Computed values

We ran r²SCAN on Ba5Mg4In4 (No. 87) and found that its average Bader charge of Ba is 0.98 e, its average Bader charge of Mg is 1.04 e and its average Bader charge of In is -2.26 e.